First-principles data

trigonal MgZrCSe (P3m1, no. 156)
functional: r²SCAN+SOC
mean atomic volume: 22.1 Å3/atom